Simulation summary

Li4B3C5 (Pmm2), element: C
functional: r2SCAN meta-GGA
mean screening shift of the C 1s core level: -0.67 eV